Simulation summary

In4Br3Cl (space group No. 8) by DFT-LDA => average electron effective mass 0.23 m0
ZrHfCa2Te6 (space group No. 14) by GGA-PBE (remark: doubtful: the gap is so narrow that the bands may be inverted) => average electron effective mass 0.18 m0
Ga2In4As5P (space group No. 8) by r²SCAN => average electron effective mass 0.03 m0
In3AlO6 (space group R3) by mBJ => average electron effective mass 0.31 m0
ZnBe2Cd2Mg3S8 (space group No. 3) by GGA-PBE => average electron effective mass 0.24 m0
Y3LaO4I4 (space group No. 107) by vdW-DF-cx => average electron effective mass 1.42 m0
Ca2HfGeO6 (space group Fm-3m) by GGA-PBE => average electron effective mass 0.36 m0
ScY2LaO6 (space group No. 146) by AM05 => average electron effective mass 0.91 m0